First-principles data

Crystal, System, Functional, Remark, Thermochemical threshold energy at 0 K [eV]
gas-phase dissociative ionization e⁻ + YCl3(NCMe) → YCl3⁺ + MeCN + 2 e⁻, NCMe: acetonitrile, B2GP-PLYP-D3(BJ)//ωB97X-D3(BJ), not checked against measurements, 12.02
gas-phase dissociative electron attachment e⁻ + GeMe3(OCH2CF3) → GeMe2(OCH2CF3) + CH3⁻, -, B2GP-PLYP-D3(BJ)//ωB97X-D3(BJ), not checked against measurements, 3.44